formula  symmetry  system  functional  remark  result  experimental value
MnRhGe  No. 194  -  DFT (r2SCAN)  -  modulus of elasticity in shear 45 GPa; modulus of elasticity in tension 124 GPa  -
TiVO3  No. 161  -  hybrid DFT (HSE06)  -  maximum on-site magnetic moment 2.00 μ_B; μ_0M_s 0.00 T; energy of the lowest non-ferromagnetic order relative to the ferromagnetic state -64 meV per magnetic atom  -
Zn4O2NF  Cmcm  -  DFT (r2SCAN)  -  calculated band gap Eg 1.12 eV  -
ZrGe7  No. 63  -  DFT (r2SCAN)  -  formation energy from the elements -0.20 eV atom⁻¹  -
CaTiO3  No. 161  -  DFT (r2SCAN)  -  formation energy from the elements -3.44 eV atom⁻¹  CaTiO3 (Pnma): formation enthalpy = -1660.6 kJ/mol (298 K)
TiNi5Ge  Immm  -  DFT (r2SCAN)  -  calculated density 8.63 g/cm³; signed distance to the hull of all other phases (positive above) 27 meV/atom; E_coh per atom 4.91 eV atom⁻¹; DOS at the Fermi level 0.39 per eV per atom  -
Ta6ReCo6  R-3m  -  DFT (r2SCAN)  -  mean atomic volume 14.0 A^3/atom  -
TiMoPt2  No. 11  -  DFT (r2SCAN)  -  mean atomic volume 15.3 A^3/atom  -
K2Pd3Ge  R-3m  -  DFT (r2SCAN)  -  net spin moment 0.00 μ_B/atom  -
Li3AsO4  No. 31  -  DFT (r2SCAN)  -  modulus of elasticity in shear 41 GPa; modulus of elasticity in tension 103 GPa  -
B2 RbF  -  (111) face  DFT (r2SCAN)  -  specific surface energy 0.33 J/m2  -
Mo2Si2O7  C2/m  double counting: following, bands: r2scan, kelvin: 600  r2SCAN+DMFT at 600 K, paramagnetic  -  paramagnetic DFT+DMFT gap 2.4 eV; largest long-time local moment (z component, paramagnetic DMFT) 2.84 μ_B; maximum root-mean-square z component of the instantaneous local moment in DMFT 2.98 μ_B  -
In2B  No. 5  -  DFT-PBEsol  -  net spin moment 0.00 μ_B/atom  -
InSn2Sb  No. 59  (110) face  r2SCAN+rVV10  -  specific surface energy 0.72 J/m2  -
MgB2O4  No. 15  -  diffusion Monte Carlo on cohesion (with LDA's fixed nodes, against r2SCAN)  -  DMC correction to E_coh -0.05 eV atom⁻¹  -
V2Mn2C3  R-3m  -  DFT-PBEsol  -  modulus of elasticity in shear 108 GPa; modulus of elasticity in tension 286 GPa  -
CaVO3  P21/m  -  DFT (r2SCAN)  the magnetic order is undecided  maximum on-site magnetic moment 0.73 μ_B; μ_0M_s 0.16 T; energy of the lowest non-ferromagnetic order relative to the ferromagnetic state 0.0 meV per magnetic atom  -
Pb3O2  No. 57  -  r2SCAN+rVV10  -  mean atomic volume 21.5 A^3/atom  -
Be2CoAl3O8  No. 14  spin-paired calculation  r2SCAN+U  -  mean atomic volume 8.1 A^3/atom  -
Os2HfSi  No. 225  -  r2SCAN+rVV10  -  calculated density 16.55 g/cm³; signed distance to the hull of all other phases (positive above) 161 meV/atom; E_coh per atom 7.70 eV atom⁻¹  -
AlMo(BO3)2  R-3  double counting: following, bands: r2scan, kelvin: 600  r2SCAN+DMFT at 600 K  -  magnetic-ion contribution to the states at the poorer edge of the DMFT gap (0 if there is no gap or a wide band sets it) 86 %  -
AgGeF3  No. 14  -  DFT (r2SCAN)  -  calculated density 4.84 g/cm³; signed distance to the hull of all other phases (positive above) 23 meV/atom; E_coh per atom 3.80 eV atom⁻¹  -
Li5BO4  No. 61  -  DFT (r2SCAN)  -  compression modulus 91 GPa  -
Sc7HfO4N4  No. 65  -  DFT (r2SCAN)  -  net spin moment 0.00 μ_B/atom  -